When the reaction MoHCp(CO)3* → MoHCp(CO)2* + CO* on Mo(110) is calculated with harmonic transition-state theory on r²SCAN+rVV10//rev-vdW-DF2 (remark: the same calculation in rev-vdW-DF2 missed its lab check on barriers; it probably has a faster way to split), the log10 of the forward rate constant in s⁻¹ (200 °C) is 12.5, the log10 of the forward rate constant in s⁻¹ (300 °C) is 12.5, the log10 of the forward rate constant in s⁻¹ (400 °C) is 12.5, the log10 of the backward rate constant in s⁻¹ (300 °C, per site at unit coverages) is 5.2 and the log10 of the reaction probability per collision from the gas (300 °C) is 0.0.
When the reaction Ru(dmbd)(CO)3* + O* → Ru(CH3C(CH2)C(CH2)CH2)(CO)3* + OH* on Ru(10-15) (dmbd: 2,3-dimethylbutadiene) is calculated with harmonic transition-state theory on optB88-vdW//rev-vdW-DF2 (remark: the same calculation in rev-vdW-DF2 missed its lab check on barriers; the barrier may be too low, as DFT didn't follow the whole path; a much lower path may exist), the log10 of the forward rate constant in s⁻¹ (200 °C, per site at unit coverages) is -9.5, the log10 of the forward rate constant in s⁻¹ (300 °C, per site at unit coverages) is -5.6, the log10 of the forward rate constant in s⁻¹ (400 °C, per site at unit coverages) is -2.8 and the log10 of the backward rate constant in s⁻¹ (300 °C, per site at unit coverages) is -12.0.